[r2SCAN+rVV10] Fm-3m NaBr (110)/C2/m BaBiO3 (10-1): work of interfacial separation = 0.598 J m-2, minimum atom–atom distance between film and substrate = 2.20 angstrom, interfacial dipole = -0.568 eV
[r2SCAN+rVV10] P63/mmc Ti (0001)/Pc Ag2ZnSiS4 (010) (remark: this method failed a lab check: work of separation): work of interfacial separation = 2.32 J m-2
[r2SCAN+rVV10] R3m NiS(11-20) on P-3m1 MgCl2(0001) (remark: this method failed a lab check: work of separation): work of interfacial separation = 0.232 J m-2
[r2SCAN meta-GGA] orthorhombic calcium hafnate (space group Pnma): formation energy from the elements = -3.65 eV/atom [expt.: formation enthalpy -433 kcal/mol (298 K)]
[r2SCAN+rVV10] Pm-3m Ti3AlN (110)/F-43m BN (110): minimum atom–atom distance between film and substrate = 1.93 angstrom, interfacial dipole = -1.65 eV
[G₀W₀@r2SCAN (with r2SCAN's spin-orbit coupling added)] Na4O10Sr4TiZr (space group P4): theoretical direct bandgap Eg,dir (G0W0 with SOC) = 6.18 eV, theoretical G0W0+SOC direct–fundamental gap difference = 0.09 eV
[r2SCAN+rVV10] P63/mmc Ru (0001)/Pnma TiSi (210): work of interfacial separation = 4.55 J m-2, minimum atom–atom distance between film and substrate = 2.27 angstrom, ΔΦ (Ru relative to TiSi) = 0.598 eV
[r2SCAN meta-GGA] BiGaHf2O8 (space group P2): volumetric mass density = 8.86 g cm⁻³, E_hull (compound itself excluded from the hull) = 76 meV atom⁻¹, cohesion energy = 5.92 eV/atom
[r2SCAN+rVV10] I4/mmm TiAl3(112) on P21/c HfO2(10-1) (remark: this method failed a lab check: work of separation): work of interfacial separation = 1.32 J m-2
[r2SCAN+rVV10 with HSE06 band edges] HfSSe/WSSe van der Waals heterostructure (remark: this method failed a lab check: barrier for holes): valence band discontinuity ΔEv (positive if higher in WSSe) = 0.944 eV
[r2SCAN+rVV10] R-3m CdCl2(0001) on R-3m Bi2Te3(0001): work of interfacial separation = 0.180 J m-2, minimum atom–atom distance between film and substrate = 3.67 angstrom, interfacial dipole = -0.0108 eV
[r2SCAN+rVV10] Fm-3m Pt (110)/P63mc GaN (11-20), fit 2 (remark: this method failed a lab check: work of separation): work of interfacial separation = 2.62 J m-2
[r2SCAN+rVV10 with HSE06 band edges] Fm-3m Ni (111) on P63mc GaN (0001)B, fit 2 (remark: this method failed a lab check: a barrier's change between two metals on one substrate): electron barrier height = 0.987 eV, hole barrier height = 2.21 eV [expt.: Ni on GaN: Schottky barrier for electrons 1.15 eV (n-type, chemically cleaned, air-exposed, I-V), Schottky barrier for holes 1.9 eV (chemically cleaned, air-exposed surface, SXPS)]
[r2SCAN+rVV10] P-3m1 MgI2 (0001)/Immm Li2PdO2 (001): work of interfacial separation = 0.277 J m-2, minimum atom–atom distance between film and substrate = 3.00 angstrom, interfacial dipole = -0.00704 eV
[r2SCAN+rVV10 with HSE06 band edges] Pnma BiF3 (010) deposited on P4/nbm BaAl2Te4 (100): valence band discontinuity ΔEv (positive if higher in BiF3) = -3.68 eV
[HSE06 + spin-orbit coupling] InxGa1−xAs (x = 0.9375)/Al0.5Ga0.5As0.375Sb0.625 heterostructure, coherently strained to (001)-oriented InP: conduction band discontinuity ΔEc (positive if higher in Al0.5Ga0.5As0.375Sb0.625) = 1.20 eV, valence band discontinuity ΔEv (positive if higher in In0.9375Ga0.0625As) = -0.206 eV, theoretical band gap Eg of In0.9375Ga0.0625As = 0.346 eV, theoretical band gap Eg of Al0.5Ga0.5As0.375Sb0.625 = 1.34 eV
[r2SCAN+rVV10 with HSE06 band edges] P63/mmc Na3Sb (10-10) deposited on Pnma SrCaSi (001): valence band discontinuity ΔEv (positive if higher in Na3Sb) = -0.744 eV, conduction band discontinuity ΔEc (positive if higher in Na3Sb) = -0.698 eV
[r2SCAN+rVV10] F-43m InP(111)A on R-3m Bi2Se3(0001), fit 2: work of interfacial separation = 0.420 J m-2, minimum atom–atom distance between film and substrate = 2.96 angstrom, interfacial dipole = -0.152 eV
[r2SCAN+rVV10 with HSE06 band edges] NbC (100)/single-layer Sb2Te3 (remark: the sheet didn't stay whole; this method failed a lab check: a barrier's change between two contacts, against spectra): electron barrier height = -0.356 eV, hole barrier height = 1.09 eV
[r2SCAN+rVV10] P-3m1 Ta2C (10-10)/Fm-3m CdO (100): minimum atom–atom distance between film and substrate = 2.00 angstrom, interfacial dipole = 0.251 eV
[r2SCAN+rVV10] P63/mmc Ti2GaN(0001) on Fm-3m MgO(100): minimum atom–atom distance between film and substrate = 2.43 angstrom, interfacial dipole = 2.71 eV
[r2SCAN+rVV10] Cmcm BaPd (010)/Fm-3m YB12 (110), fit 2: work of interfacial separation = 2.09 J m-2, minimum atom–atom distance between film and substrate = 2.12 angstrom, ΔΦ (BaPd relative to YB12) = -3.19 eV
[r2SCAN+rVV10] Nb2O5 (110) with an Ir (001) overlayer (remark: this method failed a lab check: a work of adhesion's change between two substrates): work of separation (WoS) = 1.39 J m-2, effective work of adhesion min(W_sep, 2γ_metal) = 1.39 J m-2, angle of contact = 128 deg
[a dielectric-dependent hybrid + spin-orbit coupling] AgNbO3/CaHfO3 heterostructure, coherently strained to (001)-oriented AgNbO3 (remark: this method failed a lab check: barrier for electrons): conduction band discontinuity ΔEc (positive if higher in CaHfO3) = 3.29 eV
[r2SCAN+rVV10 with HSE06 band edges] Fm-3m VN(100) on F-43m GaN(100) (remark: this method failed a lab check: a barrier's change between two metals on one substrate): electron barrier height = 1.09 eV, hole barrier height = 1.91 eV
[r2SCAN+rVV10] Fm-3m Al(100) on P4/nmm LaOCl(001), fit 2 (remark: this method failed a lab check: work of separation): work of interfacial separation = 0.248 J m-2
[r2SCAN meta-GGA] (11-20) InPt2Sn surface (space group P-6m2): surface energy = 1.17 J m-2
[HSE06 + spin-orbit coupling] GaSb/In0.5625Al0.4375P on InAs0.0625P0.9375(001): conduction band discontinuity ΔEc (positive if higher in In0.5625Al0.4375P) = -0.190 eV, valence band discontinuity ΔEv (positive if higher in GaSb) = 1.35 eV, theoretical band gap Eg of GaSb = 0.658 eV, theoretical band gap Eg of In0.5625Al0.4375P = 1.81 eV
[HSE06 + spin-orbit coupling] In0.5625Al0.125Ga0.3125As/InxAl1−xAs (x = 0.125) heterostructure, coherently strained to (001)-oriented InP: conduction band discontinuity ΔEc (positive if higher in In0.125Al0.875As) = 0.625 eV, valence band discontinuity ΔEv (positive if higher in In0.5625Al0.125Ga0.3125As) = 0.283 eV, theoretical band gap Eg of In0.5625Al0.125Ga0.3125As = 0.771 eV, theoretical band gap Eg of In0.125Al0.875As = 1.68 eV
[r2SCAN+U] Fe2LaO5Ra (space group Pmma): magnetization M = 0.00 μB per atom
[r2SCAN meta-GGA] BAs (110)–Na interface: specific interfacial energy = -0.144 J m-2
[HSE06 + spin-orbit coupling] InxGa1−xAs (x = 0.375)/In0.25Al0.5625Ga0.1875As0.875Sb0.125 heterostructure, coherently strained to (001)-oriented In0.375Ga0.625As: conduction band discontinuity ΔEc (positive if higher in In0.25Al0.5625Ga0.1875As0.875Sb0.125) = 0.624 eV, valence band discontinuity ΔEv (positive if higher in In0.375Ga0.625As) = 0.131 eV, theoretical band gap Eg of In0.375Ga0.625As = 0.743 eV, theoretical band gap Eg of In0.25Al0.5625Ga0.1875As0.875Sb0.125 = 1.50 eV